DFT results

1. tetragonal HfAu₃ (space group #139): r²SCAN density 17.71 g/cm^3, decomposition energy ΔE_d (compound minus competing phases) 57 meV per atom, cohesive energy 4.61 eV atom⁻¹, DOS(E_F) 0.43 per eV per atom
2. TiB (space group Cmmm): r²SCAN density 4.36 g/cm^3, cohesive energy 6.18 eV atom⁻¹, DOS(E_F) 0.301 per eV per atom; vs measured: TiB (Pnma): cohesive energy 6.05 eV per atom (298 K); TiB (orthorhombic, Pnma): density 4.56 g/cm³ (theoretical (X-ray) density)
3. monoclinic LiLa₂YTa₂O₈F₄ (space group #15): r²SCAN density 6.57 g/cm^3, decomposition energy ΔE_d (compound minus competing phases) 13 meV per atom, cohesive energy 6.80 eV atom⁻¹
4. cubic Y₄Rh₃Pd₉ (space group #221): r²SCAN density 9.92 g/cm^3, decomposition energy ΔE_d (compound minus competing phases) 64 meV per atom, cohesive energy 5.10 eV atom⁻¹, DOS(E_F) 0.65 per eV per atom
5. trigonal Li₂Ni₅O₆ (space group #164): r2SCAN+U+rVV10 density 5.87 g/cm^3, decomposition energy ΔE_d (compound minus competing phases) 28 meV per atom
6. tetragonal Hf₂Te (space group #129): r2SCAN+rVV10 density 10.99 g/cm^3, decomposition energy ΔE_d (compound minus competing phases) 15 meV per atom, cohesive energy 5.87 eV atom⁻¹, DOS(E_F) 0.58 per eV per atom
7. MgCu3Zn3 (space group I-43m): r²SCAN density 6.99 g/cm^3, cohesive energy 2.58 eV atom⁻¹, DOS(E_F) 0.241 per eV per atom
8. CaAg6O8 (space group Fm-3m): r²SCAN density 5.56 g/cm^3, decomposition energy ΔE_d (compound minus competing phases) 32 meV per atom, cohesive energy 3.37 eV atom⁻¹, DOS(E_F) 0.50 per eV per atom
9. AgZn2InS4 (space group I-42m): r²SCAN density 4.56 g/cm^3, decomposition energy ΔE_d (compound minus competing phases) 18 meV per atom, cohesive energy 3.26 eV atom⁻¹
10. rhombohedral CsYSc₄Zr₂N₈ (space group #166): PBEsol density 5.55 g/cm^3, decomposition energy ΔE_d (compound minus competing phases) 70 meV per atom
11. Al2Se3 (space group Cc): r2SCAN+rVV10 density 3.90 g/cm^3, cohesive energy 4.11 eV atom⁻¹; vs measured: density 3.91 g/cm³ (monoclinic); Al2Se3 (phase not stated): cohesive energy 3.93 eV per atom (heats of formation)
12. ErScBi2 (space group P-3m1): r2SCAN+rVV10 density 9.01 g/cm^3, decomposition energy ΔE_d (compound minus competing phases) 30 meV per atom, DOS(E_F) 0.17 per eV per atom